Calculated properties

Calculations on ZrTiPtS6 (P3m1) with HSE06+D3(BJ) yield a stiffness matrix element C13 of 18.05 GPa, a stiffness matrix element C33 of 54.68 GPa, a stiffness matrix element C44 of 23.68 GPa and a Poisson's ratio (Hill) of 0.206.

With DFT (PBEsol), we obtain for Ag2ZnSiTe4 (I-4) a stiffness matrix element C13 of 43.47 GPa, a stiffness matrix element C33 of 62.39 GPa, a stiffness matrix element C44 of 24.47 GPa, a Poisson's ratio (Hill) of 0.341, a v_L (polycrystal) of 3.569 km/s and a transverse sound velocity v_t of the polycrystalline aggregate of 1.753 km/s.

Calculations on InAl6P7 (R3m) with DFT (PBEsol) yield a stiffness matrix element C13 of 45.89 GPa, a stiffness matrix element C33 of 160.3 GPa, a stiffness matrix element C44 of 37.90 GPa, a Poisson's ratio (Hill) of 0.280, a H_V (empirical estimate) of 6.519 GPa and a v_L (polycrystal) of 7.135 km/s.

With DFT (PBEsol), we obtain for CoNi3Mn2 (P3m1) a stiffness matrix element C13 of 127.9 GPa, a stiffness matrix element C33 of 485.7 GPa, a stiffness matrix element C44 of 107.5 GPa, a largest atomic spin magnetic moment of 1.654 μ_B, a Poisson's ratio (Hill) of 0.286 and a v_L (polycrystal) of 6.773 km/s.

Calculations on LaCu2Ga (R-3m) with DFT (PBEsol) yield a stiffness matrix element C13 of 56.10 GPa, a stiffness matrix element C33 of 102.6 GPa, a stiffness matrix element C44 of 19.87 GPa, a Poisson's ratio (Hill) of 0.334, a v_L (polycrystal) of 4.088 km/s and a transverse sound velocity v_t of the polycrystalline aggregate of 2.039 km/s.

With SG4, we obtain for PbAl2S4 (I422) a stiffness matrix element C13 of 23.56 GPa, a stiffness matrix element C33 of 129.6 GPa, a stiffness matrix element C44 of 26.84 GPa, a Poisson's ratio (Hill) of 0.259, a v_L (polycrystal) of 4.325 km/s and a transverse sound velocity v_t of the polycrystalline aggregate of 2.466 km/s.

Calculations on FeGa (P6/mmm) with DFT (PBEsol) yield a stiffness matrix element C13 of 56.84 GPa, a stiffness matrix element C33 of 270.3 GPa, a stiffness matrix element C44 of 55.17 GPa, a largest atomic spin magnetic moment of 1.840 μ_B, a Poisson's ratio (Hill) of 0.284 and a v_L (polycrystal) of 5.677 km/s.

With DFT (PBEsol), we obtain for VNiGa (I4mm) a stiffness matrix element C13 of 164.7 GPa, a stiffness matrix element C33 of 239.5 GPa, a stiffness matrix element C44 of 134.8 GPa, a directionally averaged bare plasma frequency of 3.959 eV, a ħω_p,ab of 3.862 eV and a c-axis unscreened plasma energy of 4.148 eV.

With DFT (PBEsol), we obtain for RhNiZn2 (P4/mmm) a stiffness matrix element C13 of 163.9 GPa, a stiffness matrix element C33 of 236.6 GPa, a stiffness matrix element C44 of 125.6 GPa, a directionally averaged bare plasma frequency of 5.198 eV, a ħω_p,ab of 5.246 eV and a c-axis unscreened plasma energy of 5.100 eV.

Calculations on Hf2RhAu (P4/mmm) with DFT (PBEsol) yield a stiffness matrix element C13 of 170.1 GPa, a stiffness matrix element C33 of 225.1 GPa, a stiffness matrix element C44 of 46.31 GPa, a Poisson's ratio (Hill) of 0.418, a v_L (polycrystal) of 3.672 km/s and a transverse sound velocity v_t of the polycrystalline aggregate of 1.378 km/s.

With DFT (PBEsol), we obtain for Na2AsH (I4mm) a stiffness matrix element C13 of 8.67 GPa, a stiffness matrix element C33 of 38.26 GPa, a stiffness matrix element C44 of 6.62 GPa, a v_L (polycrystal) of 3.824 km/s and a Θ_D (elastic) of 254.5 K.

With DFT (PBEsol), we obtain for Pb6CdTe7 (I4/mmm) a stiffness matrix element C13 of 7.85 GPa, a stiffness matrix element C33 of 122.4 GPa, a stiffness matrix element C44 of 13.71 GPa, a Poisson's ratio (Hill) of 0.260, a v_L (polycrystal) of 3.110 km/s and a transverse sound velocity v_t of the polycrystalline aggregate of 1.770 km/s.

Calculations on RbScSe2 (R-3m) with DFT (LDA) yield a stiffness matrix element C13 of 30.06 GPa, a stiffness matrix element C33 of 92.64 GPa, a stiffness matrix element C44 of 32.73 GPa, a Poisson's ratio (Hill) of 0.249, a v_L (polycrystal) of 4.324 km/s and a transverse sound velocity v_t of the polycrystalline aggregate of 2.502 km/s.

Calculations on Zn2GaPN4 (I-4) with DFT (PBEsol) yield a stiffness matrix element C13 of 156.4 GPa, a stiffness matrix element C33 of 276.4 GPa, a stiffness matrix element C44 of 147.2 GPa, a Poisson's ratio (Hill) of 0.273, a v_L (polycrystal) of 7.693 km/s and a transverse sound velocity v_t of the polycrystalline aggregate of 4.299 km/s.

Calculations on TaZnAl2 (I-4m2) with hybrid DFT (HSE06) yield a stiffness matrix element C13 of 62.56 GPa, a stiffness matrix element C33 of 251.2 GPa, a stiffness matrix element C44 of 104.0 GPa, a Poisson's ratio (Hill) of 0.221, a v_L (polycrystal) of 5.667 km/s and a transverse sound velocity v_t of the polycrystalline aggregate of 3.391 km/s.

With DFT (PBEsol), we obtain for RbMgH2F (P4/mmm) a stiffness matrix element C13 of 28.06 GPa, a stiffness matrix element C33 of 109.5 GPa, a stiffness matrix element C44 of 43.03 GPa, a Poisson's ratio (Hill) of 0.187, a v_L (polycrystal) of 5.364 km/s and a transverse sound velocity v_t of the polycrystalline aggregate of 3.328 km/s.

Calculations on Na2ScO6I (R-3) with SOGGA yield a stiffness matrix element C13 of 75.79 GPa, a stiffness matrix element C33 of 208.6 GPa, a stiffness matrix element C44 of 53.53 GPa, a Poisson's ratio (Hill) of 0.280, a v_L (polycrystal) of 6.928 km/s and a transverse sound velocity v_t of the polycrystalline aggregate of 3.833 km/s.

With DFT (PBEsol), we obtain for InGa3Al2P6 (P3m1) a stiffness matrix element C13 of 39.72 GPa, a stiffness matrix element C33 of 174.0 GPa, a stiffness matrix element C44 of 35.80 GPa, a Poisson's ratio (Hill) of 0.269, a H_V (empirical estimate) of 6.724 GPa and a v_L (polycrystal) of 6.164 km/s.

Calculations on SrSn2Te3 (P-3m1) with DFT (PBEsol) yield a stiffness matrix element C13 of 33.75 GPa, a stiffness matrix element C33 of 64.84 GPa, a stiffness matrix element C44 of 40.98 GPa, a Poisson's ratio (Hill) of 0.254, a v_L (polycrystal) of 3.588 km/s and a transverse sound velocity v_t of the polycrystalline aggregate of 2.061 km/s.

Calculations on TiCuAl2 (P4/mmm) with DFT (PBEsol) yield a stiffness matrix element C13 of 90.17 GPa, a stiffness matrix element C33 of 190.6 GPa, a stiffness matrix element C44 of 103.2 GPa, a Poisson's ratio (Hill) of 0.235, a v_L (polycrystal) of 6.983 km/s and a transverse sound velocity v_t of the polycrystalline aggregate of 4.107 km/s.

With DFT (PBEsol), we obtain for TiAg2Sb (P4/mmm) a stiffness matrix element C13 of 80.35 GPa, a stiffness matrix element C33 of 150.3 GPa, a stiffness matrix element C44 of 45.50 GPa, a directionally averaged bare plasma frequency of 3.748 eV, a ħω_p,ab of 4.247 eV and a c-axis unscreened plasma energy of 2.461 eV.

With rVV10+SOC, we obtain for MgTlBiCl6 (P312) (remark: doubtful: it relaxed to a cell whose proportions differ from the given one's by over 8%) a stiffness matrix element C13 of 16.08 GPa, a stiffness matrix element C33 of 18.56 GPa, a stiffness matrix element C44 of 8.94 GPa, a Poisson's ratio (Hill) of 0.359, a v_L (polycrystal) of 2.756 km/s and a transverse sound velocity v_t of the polycrystalline aggregate of 1.293 km/s.

With DFT (PBEsol), we obtain for TaNbPd2 (P4mm) a stiffness matrix element C13 of 165.8 GPa, a stiffness matrix element C33 of 304.5 GPa, a stiffness matrix element C44 of 109.1 GPa and a Poisson's ratio (Hill) of 0.398.

With DFT (PBEsol), we obtain for La2NiSi (R3m) a stiffness matrix element C13 of 40.69 GPa, a stiffness matrix element C33 of 47.22 GPa, a stiffness matrix element C44 of 55.40 GPa, a directionally averaged bare plasma frequency of 2.592 eV, a ħω_p,ab of 2.640 eV and a bulk resistivity × MFP, directional mean of 24.07 10⁻¹⁶ Ω m².